Calculated properties

[PBEsol] NbMo2Cu (Ama2, orthorhombic) (remark: without LO-TO splitting): ω_max(Γ) = 290 cm-1
[PBEsol] Sn3Pb5O12 (P1, triclinic), -0.5% biaxial strain in the (001) plane (remark: doubtful: the cell may not be fully relaxed): static k value = 27